Computed values

HSE06 gives Be on Ga's site next to C on O's site in beta-Ga2O3 in C2/m (in its lowest form at each charge) (remark: not checked against measurements) a lowest principal elastic dipole moment at charge +1 and E_F = E_v (positive sign: defect expands the lattice) of 0.2 eV, a middle eigenvalue of the elastic dipole tensor, charge state +1, E_F at the valence band maximum (positive for lattice expansion) of 4.3 eV and a maximum eigenvalue of the elastic dipole tensor P_ij for q = +1 and E_F = E_VBM (positive = expansive) of 9.8 eV.
r2SCAN predicts that the complex formed by antisite phosphorus on the indium sublattice and tin incorporated on the indium sublattice in ZB indium(III) phosphide (most stable geometry for each charge state) has a lowest principal elastic dipole moment at charge +1 and E_F = E_v (positive sign: defect expands the lattice) of -7.2 eV, a middle eigenvalue of the elastic dipole tensor, charge state +1, E_F at the valence band maximum (positive for lattice expansion) of -7.1 eV and a maximum eigenvalue of the elastic dipole tensor P_ij for q = +1 and E_F = E_VBM (positive = expansive) of 2.4 eV.
DD-r2SCAN gives silver incorporated on the indium sublattice in cubic indium(III) oxide (most stable geometry for each charge state) (remark: not checked against measurements) a lowest principal value of the force dipole tensor at defect charge q = 0 (positive when it dilates the crystal) of -4.4 eV, a median of the three elastic dipole tensor eigenvalues for the defect with charge 0 (positive when the crystal tends to expand) of 2.0 eV and a largest principal value of the elastic dipole tensor in charge state 0 (positive for lattice expansion) of 5.3 eV.
DD-r2SCAN gives the complex formed by fluorine incorporated on the oxygen sublattice and lithium incorporated on the magnesium sublattice in periclase (magnesia) (most stable geometry for each charge state) (remark: not checked against measurements) a lowest principal value of the force dipole tensor at defect charge q = 0 (positive when it dilates the crystal) of -0.5 eV, a median of the three elastic dipole tensor eigenvalues for the defect with charge 0 (positive when the crystal tends to expand) of 0.3 eV and a largest principal value of the elastic dipole tensor in charge state 0 (positive for lattice expansion) of 0.3 eV.
DD-r2SCAN gives niobium incorporated on the hafnium sublattice in monoclinic hafnia (most stable geometry for each charge state) (remark: the supercell may bias an open shell's anisotropy; not checked against measurements) a lowest principal value of the force dipole tensor at defect charge q = 0 (positive when it dilates the crystal) of -4.1 eV, a median of the three elastic dipole tensor eigenvalues for the defect with charge 0 (positive when the crystal tends to expand) of -1.6 eV and a largest principal value of the elastic dipole tensor in charge state 0 (positive for lattice expansion) of 0.0 eV.
HSE06 gives iron at an interstitial site in sapphire (aluminum oxide) (most stable geometry for each charge state) (remark: the supercell may bias an open shell's anisotropy; not checked against measurements) a lowest principal elastic dipole moment at charge +3 and E_F = E_v (positive sign: defect expands the lattice) of 7.1 eV, a middle eigenvalue of the elastic dipole tensor, charge state +3, E_F at the valence band maximum (positive for lattice expansion) of 7.1 eV and a maximum eigenvalue of the elastic dipole tensor P_ij for q = +3 and E_F = E_VBM (positive = expansive) of 47.0 eV.
DD-r2SCAN gives the complex formed by aluminum incorporated on the zinc sublattice and a vacant zinc site in zinc-blende ZnSe in F-43m, No. 216 (most stable geometry for each charge state) (remark: not checked against measurements) a lowest principal value of the force dipole tensor at defect charge q = 0 (positive when it dilates the crystal) of -6.0 eV, a median of the three elastic dipole tensor eigenvalues for the defect with charge 0 (positive when the crystal tends to expand) of -2.4 eV and a largest principal value of the elastic dipole tensor in charge state 0 (positive for lattice expansion) of -1.6 eV.
RPBE predicts that the complex formed by nickel incorporated on the tantalum sublattice and a vacant tantalum site in rock-salt tantalum monocarbide (in the most stable geometry along its diffusion pathway) (remark: a rival form or path lies close; not checked against measurements) has a P_min, lowest principal value of the elastic dipole tensor P_ij (P > 0 for expansion) of -9.5 eV, a median of the three elastic dipole tensor eigenvalues (positive when the crystal tends to expand) of -5.3 eV and an elastic dipole tensor, max. principal value (> 0 for expansion) of -2.5 eV.
HSEsol predicts that the complex formed by calcium incorporated on the gallium sublattice and hydrogen at an interstitial site in wurtzite gallium(III) nitride (most stable geometry for each charge state) (remark: not checked against measurements) has a lowest principal value of the force dipole tensor at defect charge q = 0 (positive when it dilates the crystal) of 14.3 eV, a median of the three elastic dipole tensor eigenvalues for the defect with charge 0 (positive when the crystal tends to expand) of 17.0 eV and a largest principal value of the elastic dipole tensor in charge state 0 (positive for lattice expansion) of 17.9 eV.
DD-r2SCAN predicts that Mg on Sc's site next to N on O's site in cubic Sc2O3 in Ia-3 (in its lowest form at each charge) (remark: the supercell may bias an open shell's anisotropy; not checked against measurements) has a lowest principal elastic dipole moment at charge +3 and E_F = E_v (positive sign: defect expands the lattice) of 5.4 eV, a middle eigenvalue of the elastic dipole tensor, charge state +3, E_F at the valence band maximum (positive for lattice expansion) of 8.5 eV and a maximum eigenvalue of the elastic dipole tensor P_ij for q = +3 and E_F = E_VBM (positive = expansive) of 12.4 eV.
HSE06 predicts that the complex formed by zirconium incorporated on the aluminum sublattice and a nitrogen self-interstitial in wurtzite aluminum nitride in P63mc, No. 186 (most stable geometry for each charge state) (remark: not checked against measurements) has a lowest principal elastic dipole moment at charge +1 and E_F = E_v (positive sign: defect expands the lattice) of 20.3 eV, a middle eigenvalue of the elastic dipole tensor, charge state +1, E_F at the valence band maximum (positive for lattice expansion) of 21.4 eV and a maximum eigenvalue of the elastic dipole tensor P_ij for q = +1 and E_F = E_VBM (positive = expansive) of 30.7 eV.
r2SCAN gives the complex formed by arsenic incorporated on the silicon sublattice and nitrogen incorporated on the carbon sublattice in 4H-silicon carbide in P63mc, No. 186 (most stable geometry for each charge state) (remark: the pair may not be bound; not checked against measurements) a lowest principal elastic dipole moment at charge +2 and E_F = E_v (positive sign: defect expands the lattice) of -5.9 eV, a middle eigenvalue of the elastic dipole tensor, charge state +2, E_F at the valence band maximum (positive for lattice expansion) of 2.9 eV and a maximum eigenvalue of the elastic dipole tensor P_ij for q = +2 and E_F = E_VBM (positive = expansive) of 3.6 eV.